Simulation summary

We ran HSEsol on the (100) face of Cs2NiH4 (cesium nickel hydride) (space group I4/mmm) (6.1 Å film) and found that its computed smallest direct gap is 3.026 eV.

We ran HSE03 on the (110) face of intermetallic IrCoCuAl (space group F-43m) (4.1 Å film) and found that its electron work function is 4.71 eV.